DFT results

## Fr2TiS3 (Cmcm)
r²SCAN+rVV10 results
electric field gradient V_zz at Fr: -13.4 ×10²¹ V/m²
η_Q(Fr): 0.58
electric field gradient V_zz at Ti: 1.29 ×10²¹ V/m²
η_Q(Ti): 0.94
absolute value of eQV_zz/h at the titanium nucleus: 7.71 MHz
highest pure quadrupole resonance frequency of titanium: 1.50 MHz

## Rb₇N₁₂Cl (R-3, No. 148)
r2SCAN meta-GGA results
enthalpy of formation: -0.36 eV/atom